Computed values

compound & symmetry & system & method & remark & result & measured \\
\hline
SrRh$_6$SiAs$_3$ & P-6m2 & neutral Rh self-interstitial, 33-atom cell, μ$_i$ = μ$_i$(pure element) & PET-OMat-S (machine-learned potential) & - & E$_f$ 4.34 eV & - \\
Pd$_3$Ag$_2$S & P4$_1$32 & - & SCAN & - & density of states N(E) averaged over approximately E$_F$ ± 0.4 eV 0.326 states/eV per atom & - \\
Ti$_2$InN MAX phase & - & substitutional As impurity at the In site, x_As = 25% & r2SCAN+D3(BJ)-ATM & - & density of states N(E) averaged over approximately E$_F$ ± 0.4 eV 0.507 states/eV per atom & - \\
stannite-type SnHgCu₂Te₄ & - & lutetium at the tin position (Lu(Sn)), 1-in-4 replacement & LDA & doubtful: it includes the strain energy of another functional's geometry & substitution energy -1.46 eV & - \\
AgBS$_2$ & - & film, in (001) orientation,, roughly 9 angstroms thick, using the ordered phase's crystallographic axes & WC & - & VBM depth below vacuum 5.94 eV & - \\
CaAu$_2$ & Imma & neutral N interstitial, 24 atoms per supercell & OFR2 & - & density of states N(E) averaged over approximately E$_F$ ± 0.4 eV 0.294 states/eV per atom & - \\
geikielite (MgTiO$_3$) & - & substitutional Cd impurity at the Ti site, x_Cd = 12.5% & LDA & - & calculated maximum gap around the Fermi energy 2.869 eV; calculated highest occupied to lowest unoccupied eigenvalue gap 0.453 eV & undoped MgTiO3 (R-3): band gap 3.7 eV (298 K) \\
alpha-RbN$_3$ & - & substitutional Na impurity at the Rb site, 1 out of 8 & GW (G0W0@r2SCAN) & - & calculated maximum gap around the Fermi energy 7.311 eV; calculated highest occupied to lowest unoccupied eigenvalue gap 7.311 eV & - \\